Simulation summary

At the DFT-LDA level, AgCuB2S2Se2 [C2] (remark: doubtful: it includes the strain energy of another functional's geometry) shows an energy of mixing from CuBSSe and AgBSSe in the I212121 structure of 25.79 meV/atom.

At the DFT (r2SCAN) level, Ag7Pd [Fm-3m] (lattice fixed to that of PdZn7) shows a resistivity at 300 K of 1.1 μΩ cm.